DFT results

Li5BiMgSn5O16 [C2221, no. 20]; DFT-r2SCAN; shear modulus 60 GPa; Young's modulus 148 GPa
Zr5Pt2In4 [Pnma]; DFT-r2SCAN; shear modulus 56 GPa; Young's modulus 146 GPa